Q: What does GGA-PBE give for a sheet of Sn3GeC4 (remark: doubtful: the cell and its end members may not have kept one structure)?
A: The energy of mixing from GeC and SnC as such sheets is 36.06 meV/atom.